Calculated properties

ωB97X-D3(BJ) gives gaseous SbMe2(OiPr)⁺ (doublet, cation of: isopropoxodimethylantimony) a centre-to-ligand Sb–C distance of 2.112 angstrom, a Sb–O distance of 1.896 angstrom, a θ(C–Sb–C) of 111 deg, a smallest C–Sb–O bond angle of 100 deg and a θ_max(C–Sb–O) of 106 deg.